| Crystal | Symmetry | System | Theory | Remark | Result |
|---|---|---|---|---|---|
| Ba2SeH2 | P-3m1, No. 164 | - | LDA | - | computed lowest direct bandgap 1.963 eV |
| Cu2MgSiSe2Te2 | Fmm2 | - | MS2 | doubtful: it includes the strain energy of another functional's geometry | formation energy -0.36 eV per atom |
| In2Se | P-3m1, No. 164 | -1.5% biaxial strain in the (11-20) plane | HSE06 | - | density of electronic states g(E) within roughly 0.2 eV on either side of the Fermi level 0.264 states/eV per atom; mean Fermi speed 8.670 10⁵ m/s; energy relative to the unstrained structure 2.554 meV/atom; average in-plane stress (tensile positive) -1.006 GPa |
| TiBa2GeO6 | Fm-3m, No. 225 | - | PBEsol | - | static k value 52.1 |